First-principles data

1. CdTlAs [Pnma]: r2SCAN+rVV10 net magnetization 0.00 μB/atom